Computed values

BiTi₂Zr (Cmcm, no. 63) by DFT (r2SCAN) → sizes of spin moments (with spin-orbit coupling, Ti) 0.68 μB